DFT results

Calculations on KPdO6Br in P312 with r2SCAN+D3(BJ)-ATM (remark: doubtful) yield a hole mass (harmonic mean over directions) of 5.695 m_e.

Calculations on glaserite-type Cs3NaMo2O8 with DFT (PBEsol) yield a hole mass (harmonic mean over directions) of 3.678 m_e, a shear modulus (Hill average) of 12.08 GPa, a Young's modulus (Hill average) of 31.36 GPa, an elastic constant C11 of 43.27 GPa, an elastic constant C12 of 20.93 GPa and an elastic constant C13 of 9.07 GPa.

With DFT (LDA), we obtain for In2AlGaS4 in Cm a hole mass (harmonic mean over directions) of 0.430 m_e and an energy of mixing from InAlS2 and InGaS2 in the Ima2 structure of 1.721 meV/atom.

Calculations on Rb4Pd2SeS3 in Cm with hybrid DFT (HSE06) (remark: doubtful) yield a hole mass (harmonic mean over directions) of 1.149 m_e.

Calculations on Pb4HgSSe4 in R3m with r2SCAN+SOC yield a hole mass (harmonic mean over directions) of 0.244 m_e.

Calculations on ZnAlSbS in R3m with MGGAC yield a hole mass (harmonic mean over directions) of 0.296 m_e.

With DFT (PBEsol), we obtain for SrCdOTe in Cmc2_1 a hole mass (harmonic mean over directions) of 0.326 m_e, a shear modulus (Hill average) of 17.60 GPa, a Young's modulus (Hill average) of 46.67 GPa, a highest zone-centre vibration of the computed cell of 436.9 cm⁻¹, a Poisson's ratio (Hill average) of 0.326 and a longitudinal speed of sound in a polycrystal of 3.502 km/s.

Calculations on MgGeN2 in P3m1 with AM05 (remark: doubtful: the gap is so narrow that the bands may be inverted) yield a hole mass (harmonic mean over directions) of 0.413 m_e.

With mBEEF, we obtain for MgIn2GeN4 in Pm a hole mass (harmonic mean over directions) of 0.361 m_e.

With r2SCAN+D3(BJ)-ATM, we obtain for K3Ta2SbO9 in P-3m1 (remark: doubtful) a hole mass (harmonic mean over directions) of 1.375 m_e.

Calculations on Pb5S2Se2Te in R3m with DFT (LDA) (remark: doubtful) yield a hole mass (harmonic mean over directions) of 0.124 m_e.

Calculations on RbIF2 in P63/mmc with PBEsol+D3(BJ) yield a hole mass (harmonic mean over directions) of 1.360 m_e, an elastic constant C11 of 27.89 GPa, an elastic constant C12 of 16.18 GPa, an elastic constant C13 of 18.81 GPa and an elastic constant C33 of 30.98 GPa.